Simulation summary

oxygen vacancy (V_O) close to the interface between amorphous Al₂O₃ and amorphous InGaZn₄O₇, distance to interface 1 = 5.2 Å, in a-Al₂O₃, Al coordination number 3 by HSE06 hybrid DFT (remark: one site in one model; shallow levels aren't counted; a nearby site is lower; a lower state of another sort isn't counted; includes a wider rearrangement of the stack; a lower structure may be missing) -> stable charge across the gap of amorphous InGaZn4O7 2 e